Q: What does LDA give for the (001) surface of GaAl2PAs2 [Immm] (5.7 Å film)?
A: The D(E) averaged from about 0.2 eV below to about 0.2 eV above E_F is 0.543 states/eV per atom.